Calculated properties

perovskite CrPuO3 by r2SCAN+U shifted to the HSE06 gap → refractive index at 589 nm (along a) 2.36, refractive index at 589 nm (along b) 2.39, refractive index at 589 nm (along c) 2.35
Ca3AuIn3Sn2 [P-62m, No. 189] by r²SCAN → states at the Fermi level per eV per atom of its element (Ca 3d) 0.13, states at the Fermi level per eV per atom of its element (Au 5d) 0.068, states at the Fermi level per eV per atom of its element (In 5s) 0.086, states at the Fermi level per eV per atom of its element (In 5p) 0.16, states at the Fermi level per eV per atom of its element (Sn 5s) 0.036, states at the Fermi level per eV per atom of its element (Sn 5p) 0.19